Calculated properties

## ordered Al0.5Ga0.5Te0.5Se0.25S0.25 [P3m1, trigonal]
DFT-LDA results
remark: doubtful: it includes the strain energy of another functional's geometry
energy relative to the composition-weighted average of Ga4Te2SeS and Al4Te2SeS in their P3m1 forms: 25.26 meV per atom

## ordered Al0.25Ga0.75Te0.5Se0.25S0.25 [P3m1, trigonal]
HSEsol results
remark: doubtful: it includes the strain energy of another functional's geometry
energy relative to the composition-weighted average of Ga4Te2SeS and Al4Te2SeS in their P3m1 forms: 14.71 meV per atom